Calculated properties

transition-state theory on r2SCAN+rVV10 gives the reaction [C4H8O]H* + Ru(EtCp)2 → [C4H8O]Ru(EtCp)* + EtCpH (Ru(EtCp)2 = bis(ethylcyclopentadienyl)ruthenium) at a full inhibitor layer of butanal (bound by butanal + H* → C4H9O*; 3.0 per nm²) on hydroxylated (-111) surface of monoclinic ZrO2, with 4.5 bridging OH groups per nm² (cell footprint 1.33 nm², gas pressure set to 10 Pa) (remark: not checked against measurements; from a constrained structure, not a true saddle; with estimated vibrations) a Arrhenius activation energy of the reaction from the adsorbed state (250 °C) of 1.98 eV, a log10 of the prefactor of the reaction from the adsorbed state in s⁻¹ (250 °C) of 12.5, a log10 of the rate constant of the reaction from the adsorbed state in s⁻¹ (250 °C) of -6.6, a log10 of the reverse rate constant in s⁻¹ (250 °C) of 9.5 and a log10 of the reaction probability per collision (250 °C) of -19.0. transition-state theory on rev-vdW-DF2//r2SCAN+rVV10 predicts that the reaction [C6H5N]H* + SiH2(NEt2)2 → [C6H5N]SiH2(NEt2)* + HNEt2 (SiH2(NEt2)2 = bis(diethylamino)silane) at a full inhibitor layer of aniline (bound by aniline → C6H6N* + ½ H2; 2.6 per nm²) on clean molybdenum (110) surface (cell footprint 1.54 nm², gas pressure set to 10 Pa) (remark: not checked against measurements; an unconfirmed saddle; with estimated vibrations) has a Arrhenius activation energy of the reaction from the adsorbed state (250 °C) of 1.58 eV, a log10 of the rate constant of the reaction from the adsorbed state in s⁻¹ (250 °C) of -3.5, a log10 of the reverse rate constant in s⁻¹ (250 °C) of 2.4 and a log10 of the reaction probability per collision (250 °C) of -17.0. transition-state theory on HSE06-D3(BJ)//r2SCAN+rVV10 gives the reaction [C6H6N]* + Mo(PhEt)2 → [C6H6N]Mo(PhEt)* + PhEt (Mo(PhEt)2 = bis(ethylbenzene)molybdenum) at a full inhibitor layer of aniline (bound by aniline + OH* → C6H6N* + H2O; 4.5 per nm²), less one molecule per cell, on amorphous Al2O3 with 7.2 OH/nm² (cell footprint 1.11 nm², gas pressure set to 10 Pa) (remark: not checked against measurements; from a constrained structure, not a true saddle; one patch of a glass that a learned potential made; the constraint may raise the top; the slab has a lower form; with estimated vibrations) a Arrhenius activation energy of the reaction from the adsorbed state (250 °C) of 4.02 eV, a log10 of the rate constant of the reaction from the adsorbed state in s⁻¹ (250 °C) of -26.5 and a log10 of the reaction probability per collision (250 °C) of -36.7. transition-state theory on HSE06-D3(BJ)//r2SCAN+rVV10 predicts that the reaction O-H* + Ru(cymene)(chd) → O-Ru(cymene)(chd·H)* (Ru(cymene)(chd) = (1,3-cyclohexadiene)(p-cymene)ruthenium) on amorphous HfO2 with 6.7 OH per nm² (1.19 nm² cell, gas at 10 Pa) (remark: r2SCAN+rVV10 missed its lab check on sticking probabilities; a lower path may exist; one patch of a glass that a learned potential made) has a Arrhenius activation energy of the reaction from the adsorbed state (250 °C) of 1.23 eV, a log10 of the rate constant of the reaction from the adsorbed state in s⁻¹ (250 °C) of 0.1, a log10 of the reverse rate constant in s⁻¹ (250 °C) of 8.7 and a log10 of the forward rate per site in s⁻¹, ignoring the reverse reaction (250 °C) of 0.1. transition-state theory on optB88-vdW//r2SCAN+rVV10 predicts that the reaction N-H* + HfCl4 → N-HfCl3* + HCl on a-Si3N4 with 4.3 F/nm² and 4.3 NH/nm² (cell footprint 1.16 nm², gas pressure set to 10 Pa) (remark: r2SCAN+rVV10 missed its lab check on sticking probabilities; its edge-sharing tetrahedra may be unusually reactive; one patch of a glass that a learned potential made; the slab has a lower form; with estimated vibrations) has a Arrhenius activation energy of the reaction from the adsorbed state (250 °C) of 1.01 eV, a log10 of the rate constant of the reaction from the adsorbed state in s⁻¹ (250 °C) of 3.4, a log10 of the reverse rate constant in s⁻¹ (250 °C) of 10.1 and a log10 of the reaction probability per collision (250 °C) of -5.1. transition-state theory on optB88-vdW//r2SCAN+rVV10 gives the reaction O-H* + Ru(tmm)(CO)3 → O-Ru(CO)3(tmm·H)* (Ru(tmm)(CO)3 = tricarbonyl(trimethylenemethane)ruthenium) on O-covered TiN(111) (1 ML O in the sites the next N layer would occupy), 1/3 of the O carrying H (cell footprint 0.93 nm², gas pressure set to 10 Pa) (remark: r2SCAN+rVV10 missed its lab check on sticking probabilities; a structure isn't fully relaxed; the saddle may be that of another motion) a Arrhenius activation energy of the reaction from the adsorbed state (250 °C) of 1.40 eV, a log10 of the rate constant of the reaction from the adsorbed state in s⁻¹ (250 °C) of -0.5, a log10 of the reverse rate constant in s⁻¹ (250 °C) of -0.3 and a log10 of the forward rate per site in s⁻¹, ignoring the reverse reaction (250 °C) of -6.9. transition-state theory on rev-vdW-DF2//r2SCAN+rVV10 gives the reaction HfCp2Cl2 → Hf(C5H5)2Cl* + Cl* (HfCp2Cl2 = dichlorobis(cyclopentadienyl)hafnium) at a full inhibitor layer of acetic acid (bound by AcOH → C2H3O2* + ½ H2; 7.6 per nm²), less one molecule per cell, on bare Ru(0001) (1.57 nm² cell, gas at 10 Pa) (remark: not checked against measurements; an unconfirmed saddle; with estimated vibrations) a Arrhenius activation energy of the reaction from the adsorbed state (250 °C) of 1.80 eV, a log10 of the rate constant of the reaction from the adsorbed state in s⁻¹ (250 °C) of -5.7 and a log10 of the forward rate per site in s⁻¹, ignoring the reverse reaction (250 °C) of -16.5. transition-state theory on rev-vdW-DF2//r2SCAN+rVV10 predicts that the reaction Ru(tmm)(CO)3 → C7H5O3Ru* + H* (by C-H scission; Ru(tmm)(CO)3 = tricarbonyl(trimethylenemethane)ruthenium) at a full inhibitor layer of acetylacetone (enol) (bound by Hacac → C5H7O2* + ½ H2; 2.7 per nm²), less one molecule per cell, on clean tungsten (110) surface (cell footprint 1.48 nm², gas pressure set to 10 Pa) (remark: not checked against measurements; with estimated vibrations) has a Arrhenius activation energy of the reaction from the adsorbed state (250 °C) of 0.35 eV, a log10 of the rate constant of the reaction from the adsorbed state in s⁻¹ (250 °C) of 9.7, a log10 of the reverse rate constant in s⁻¹ (250 °C) of 8.0 and a log10 of the reaction probability per collision (250 °C) of 0.0. transition-state theory on rev-vdW-DF2//r2SCAN+rVV10 gives the reaction Ru(tmm)(CO)3 → Ru(tmm)(CO)2* + CO* (Ru(tmm)(CO)3 = tricarbonyl(trimethylenemethane)ruthenium) at a full inhibitor layer of pyridine (bound by pyridine → C5H4N* + H*; 3.8 per nm²) on clean C54-TiSi2(001) (cell footprint 1.57 nm², gas pressure set to 10 Pa) (remark: not checked against measurements; from a constrained structure, not a true saddle; the slab has a lower form; the top may be a constrained point on the way into the layer; with estimated vibrations) a Arrhenius activation energy of the reaction from the adsorbed state (250 °C) of 2.48 eV, a log10 of the rate constant of the reaction from the adsorbed state in s⁻¹ (250 °C) of -12.4, a log10 of the reverse rate constant in s⁻¹ (250 °C) of -7.8 and a log10 of the reaction probability per collision (250 °C) of -25.5. transition-state theory on r2SCAN+rVV10 predicts that the reaction MoCl5 → MoCl4* + Cl* on clean iridium (111) surface (cell footprint 1.02 nm², gas pressure set to 10 Pa) (remark: this method missed its lab check on sticking probabilities) has a Arrhenius activation energy of the reaction from the adsorbed state (250 °C) of 0.14 eV, a log10 of the prefactor of the reaction from the adsorbed state in s⁻¹ (250 °C) of 12.9, a log10 of the rate constant of the reaction from the adsorbed state in s⁻¹ (250 °C) of 11.5, a log10 of the reverse rate constant in s⁻¹ (250 °C) of 8.6 and a log10 of the forward rate per site in s⁻¹, ignoring the reverse reaction (250 °C) of 4.1. transition-state theory on optB88-vdW//r2SCAN+rVV10 gives the reaction HfCl4 → HfCl3* + Cl* at a full inhibitor layer of ethanol (bound by EtOH → C2H5O* + ½ H2; 4.7 per nm²) on clean copper (111) surface (cell footprint 1.48 nm², gas pressure set to 10 Pa) (remark: not checked against measurements; from a constrained structure, not a true saddle; includes a rearrangement of the surface; the inhibitors move aside, over an unknown barrier; the top may be a constrained point on the way into the layer; with estimated vibrations) a Arrhenius activation energy of the reaction from the adsorbed state (250 °C) of 0.51 eV, a log10 of the rate constant of the reaction from the adsorbed state in s⁻¹ (250 °C) of 9.1, a log10 of the reverse rate constant in s⁻¹ (250 °C) of -11.4 and a log10 of the reaction probability per collision (250 °C) of -3.9. transition-state theory on HSE06-D3(BJ)//r2SCAN+rVV10 predicts that the reaction Si-H* + BuPO3H2 → Si-O2P(OH)Bu* + H2 (BuPO3H2 = butylphosphonic acid) on Si(100)-2×1:H, with a single H on every dimer atom (cell footprint 1.18 nm², gas pressure set to 10 Pa) (remark: r2SCAN+rVV10 missed its lab check on sticking probabilities) has a Arrhenius activation energy of the reaction from the adsorbed state (250 °C) of 0.77 eV, a log10 of the rate constant of the reaction from the adsorbed state in s⁻¹ (250 °C) of 4.2, a log10 of the reverse rate constant in s⁻¹ (250 °C) of -1.9 and a log10 of the reaction probability per collision (250 °C) of -7.6. transition-state theory on optB88-vdW//r2SCAN+rVV10 gives the reaction OH* + CF3C2H4SH → C3H4F3S* + H2O on SiOCH, modeled as methylated amorphous SiO2 with 2.8 Si-CH3 and 1.4 OH per nm² (cell footprint 1.45 nm², gas pressure set to 10 Pa) (remark: r2SCAN+rVV10 missed its lab check on sticking probabilities; one patch of a glass that a learned potential made; the slab may have a lower form) a Arrhenius activation energy of the reaction from the adsorbed state (250 °C) of 1.71 eV, a log10 of the rate constant of the reaction from the adsorbed state in s⁻¹ (250 °C) of -4.7, a log10 of the reverse rate constant in s⁻¹ (250 °C) of 2.8 and a log10 of the reaction probability per collision (250 °C) of -14.4. transition-state theory on rev-vdW-DF2//r2SCAN+rVV10 gives the reaction Ru(EtCp)* + H2 → RuH(EtCp)* + H* (with that H on an atom that held the fragment) on amorphous WO3 with 4.1 OH per nm² (a model of tungsten's native oxide), carrying the product of O-H* + Ru(EtCp)2 → O-Ru(EtCp)* + EtCpH (cell footprint 1.46 nm², gas pressure set to 10 Pa) (remark: not checked against measurements; may be too low, as electrons probably enter the slab's coarsely sampled conduction band; one patch of a glass that a learned potential made) a Arrhenius activation energy of the reaction from the adsorbed state (250 °C) of 1.16 eV, a log10 of the rate constant of the reaction from the adsorbed state in s⁻¹ (250 °C) of 1.9, a log10 of the reverse rate constant in s⁻¹ (250 °C) of 9.5 and a log10 of the forward rate per site in s⁻¹, ignoring the reverse reaction (250 °C) of -5.9. transition-state theory on rev-vdW-DF2//r2SCAN+rVV10 predicts that the reaction Mo(CO)5* + H2 → Mo(CO)5(H2) (which leaves the surface) on amorphous Ta2O5 (OH density 4.7 nm⁻²) bearing the surface product of Mo(CO)6 → Mo(CO)5* + CO (cell footprint 1.27 nm², gas pressure set to 10 Pa) (remark: not checked against measurements; one patch of a glass that a learned potential made; the slab has a lower form) has a Arrhenius activation energy of the reaction from the adsorbed state (250 °C) of 0.71 eV, a log10 of the rate constant of the reaction from the adsorbed state in s⁻¹ (250 °C) of 5.9, a log10 of the reverse rate constant in s⁻¹ (250 °C) of 9.9 and a log10 of the reaction probability per collision (250 °C) of -6.7. transition-state theory on optB88-vdW//r2SCAN+rVV10 predicts that the reaction MoCl5 → MoCl4* + Cl* at a full inhibitor layer of acetylacetone (enol) (bound by Hacac → C5H7O2* + ½ H2; 2.7 per nm²), less one molecule per cell, on bare Co(0001) (1.47 nm² cell, gas at 10 Pa) (remark: not checked against measurements; with estimated vibrations) has a Arrhenius activation energy of the reaction from the adsorbed state (400 °C) of 1.30 eV, a log10 of the rate constant of the reaction from the adsorbed state in s⁻¹ (400 °C) of 3.5, a log10 of the reverse rate constant in s⁻¹ (400 °C) of 10.6 and a log10 of the forward rate per site in s⁻¹, ignoring the reverse reaction (400 °C) of 3.4. transition-state theory on rev-vdW-DF2//r2SCAN+rVV10 predicts that the reaction O-H* + MoO2Cl2 → O-MoO2Cl* + HCl at a full inhibitor layer of trimethoxy(propyl)silane (bound by Si(nPr)(OMe)3 + H* → SiC5H13O2* + CH4O; 2.0 per nm²) on amorphous TiO2 with 4.1 OH/nm² (cell footprint 1.46 nm², gas pressure set to 10 Pa) (remark: not checked against measurements; from a constrained structure, not a true saddle; one patch of a glass that a learned potential made; the products lie above the transition state; with estimated vibrations) has a Arrhenius activation energy of the reaction from the adsorbed state (400 °C) of 0.62 eV, a log10 of the rate constant of the reaction from the adsorbed state in s⁻¹ (400 °C) of 8.6 and a log10 of the reaction probability per collision (400 °C) of -0.9.